Crystal  Case  Functional  Average Born effective charge of La [e]  Average Born effective charge of Zr [e]  Average Born effective charge of O [e]  Average Born effective charge of H [e]
tetragonal P42/nmc ZrO₂ co-doped with La on 3.12% of cation sites and H on 1.56% of anion sites  fully relaxed, single Zr₃₁LaO₆₃H SQS  r2SCAN+rVV10  4.13  5.44  -2.73  -0.96